Computed values

rev-vdW-DF2 run on scission of surface-bound RuH2(PF3)4 into surface-bound RuH2(PF3)3 and PF3 on the Al/Ru termination of RuAl(110) (remark: this method missed its lab check; only an estimate, as no saddle converged) finished: transition-state level on the energy profile, with the gas-phase reactant as zero = -0.90 eV
RPBE//rev-vdW-DF2 run on dissociation of adsorbed RhCl3 into adsorbed RhCl2 and Cl on CH3CH(CH2)CH3-precovered Al/Rh-terminated RhAl(110) (3.0 CH3CH(CH2)CH3/nm²), 1.01 nm² of surface per periodic cell (remark: the layer rearranges into a higher form than its reference, and a lower one may exist) finished: transition-state level on the energy profile, with the gas-phase reactant as zero = -2.12 eV, coverage-induced shift of the transition-state energy from its clean-surface value, both relative to the gas phase = 0.84 eV
optB88-vdW//rev-vdW-DF2 run on reaction Ir(C2H4)2(Cp)* → Ir(C2H4)2* + (Cp)* on Ir(111) precovered with 5.0 O per nm², 1.61 nm² of surface per periodic cell (remark: the same calculation in rev-vdW-DF2 missed its lab check on clean surfaces' barriers; any barrier to entering the layer is left out; the saddle is mainly another motion than the bond's breaking) finished: transition-state level on the energy profile, with the gas-phase reactant as zero = -0.11 eV
RPBE//rev-vdW-DF2 run on reaction Rh(C2H4)2(acac)* → Rh(CH3C(O)CHC(CH2)O)(C2H4)2* + H* on Rh(111) precovered with 15.9 Zn per nm², 1.57 nm² cell, acac: acetylacetonate finished: transition-state level on the energy profile, with the gas-phase reactant as zero = 2.92 eV
r2SCAN+rVV10//rev-vdW-DF2 run on dissociation of Ru(acac)3* into Ru(acac)2* and acac* on Ru(10-15) with 10.6 preadsorbed B atoms per nm², 1.69 nm² cell, acac: acetylacetonate (remark: the same calculation in rev-vdW-DF2 missed its lab check on clean surfaces' barriers; the surface itself rearranges; the search may have missed a lower arrangement of the layer; DFT didn't follow the whole path) finished: transition-state level on the energy profile, with the gas-phase reactant as zero = -2.93 eV
RPBE//rev-vdW-DF2 run on the reaction SiCl3F* → SiCl3* + F* on Co/Si-terminated CoSi2(110) (remark: the path may rise further; only an estimate, as no saddle converged) finished: transition-state level on the energy profile, with the gas-phase reactant as zero = 1.14 eV
rev-vdW-DF2 run on the reaction SiH3N(CH3)2* → N(CH3)2* + SiH3* on Ni-terminated δ-Ni2Si(100) (axes b < a < c) precovered with 3.8 N(CH3)2 per nm², 1.05 nm² cell (remark: this method missed its lab check on clean surfaces' barriers; the barrier may be too high, as the path starts above the reactants' lowest state; the layer rearranges into a higher form than its reference, and a lower one may exist) finished: transition-state level on the energy profile, with the gas-phase reactant as zero = 0.63 eV, coverage-induced shift of the transition-state energy from its clean-surface value, both relative to the gas phase = 2.00 eV
rev-vdW-DF2 run on reaction MoH2Cp2* → MoH2(cyclo[CCHCHCHCH])(Cp)* + H* on Si-terminated tetragonal MoSi2(112) precovered with 7.3 H per nm², 1.65 nm² of surface per periodic cell (remark: this method missed its lab check on clean surfaces' barriers) finished: transition-state level on the energy profile, with the gas-phase reactant as zero = -0.30 eV
RPBE//rev-vdW-DF2 run on MoO2(acac)2* → MoO(acac)2* + O* on Mo(110) with 4.6 H/nm² preadsorbed, 1.75 nm² cell, acac: acetylacetonate finished: transition-state level on the energy profile, with the gas-phase reactant as zero = -2.35 eV
RPBE//rev-vdW-DF2 run on fragmentation of surface-bound Ni(CH2CHCH2)2 into Ni(CH2CHCH2) and CH2CHCH2 adsorbates on Si-terminated NiSi2(111) after preadsorption of 7.8 × 10¹⁴ Cl atoms/cm², 1.15 nm² of surface per periodic cell (remark: the surface itself rearranges; the layer rearranges into a higher form than its reference, and a lower one may exist) finished: transition-state level on the energy profile, with the gas-phase reactant as zero = 2.22 eV
optB88-vdW//rev-vdW-DF2 run on dissociation of adsorbed SiH3Cl into adsorbed SiH2Cl and adsorbed H on the Si-terminated (011) surface of IrSi (b < a < c setting) precovered with 19.1 Ir per nm², 1.57 nm² of surface per periodic cell (remark: the same calculation in rev-vdW-DF2 missed its lab check on clean surfaces' barriers; the saddle is mainly another motion than the bond's breaking) finished: transition-state level on the energy profile, with the gas-phase reactant as zero = -0.52 eV
RPBE//rev-vdW-DF2 run on the reaction SiH3Cl* → SiH3* + Cl* on Si-terminated tetragonal WSi2(112) precovered with 16.9 F per nm², 1.24 nm² cell (remark: the layer has a lower arrangement that the search missed; the surface itself rearranges; the layer rearranges into a higher form than its reference, and a lower one may exist; may include a further rebuilding of the surface) finished: transition-state level on the energy profile, with the gas-phase reactant as zero = 5.33 eV
rev-vdW-DF2 run on splitting of surface-bound TaI5 into adsorbed TaI4 and one iodine adatom on the silicon-terminated (10-12) face of TaSi2 precovered with 17.7 tantalum atoms per square nanometer, 1.53 nm² of surface per periodic cell (remark: this method missed its lab check on clean surfaces' barriers; the layer has a lower arrangement that the search missed; the surface itself rearranges; only an estimate, as no saddle converged; a reactant or product has no intact minimum) finished: transition-state level on the energy profile, with the gas-phase reactant as zero = -7.94 eV
rev-vdW-DF2 run on the reaction SiH3N(CH3)2* → SiH2N(CH3)2* + H* on Si-terminated PtSi(011) (axes b < a < c) precovered with 3.8 PF3 per nm², 1.58 nm² cell (remark: this method missed its lab check on clean surfaces' barriers; counts from the reactant's rearranged layer; any barrier to entering the layer is left out) finished: transition-state level on the energy profile, with the gas-phase reactant as zero = -0.54 eV
optB88-vdW//rev-vdW-DF2 run on fragmentation of surface-bound SiH3N(CH3)2 into N(CH3)2 and SiH3 adsorbates on Si-terminated Mo3Si(110) after preadsorption of 16.3 × 10¹⁴ O atoms/cm², 1.35 nm² of surface per periodic cell (remark: the same calculation in rev-vdW-DF2 missed its lab check on clean surfaces' barriers; the barrier may be too high, as the path starts above the reactants' lowest state; the surface itself rearranges; counts from the reactant's rearranged layer; the top may be too high, as its layer is in a higher form than the reactant's; the search may have missed a lower arrangement of the layer; may include a further rebuilding of the surface; any barrier to entering the layer is left out) finished: transition-state level on the energy profile, with the gas-phase reactant as zero = -0.03 eV
optB88-vdW//rev-vdW-DF2 run on reaction SiH3N(CH3)2* → N(CH3)2* + SiH3* on Si-terminated MnP-type RhSi(011) (axes b < a < c) precovered with 3.8 N(CH3)2 per nm², 1.58 nm² of surface per periodic cell (remark: the same calculation in rev-vdW-DF2 missed its lab check on clean surfaces' barriers; the layer rearranges into a higher form than its reference, and a lower one may exist; any barrier to entering the layer is left out; only an estimate, as no saddle converged) finished: transition-state level on the energy profile, with the gas-phase reactant as zero = -0.15 eV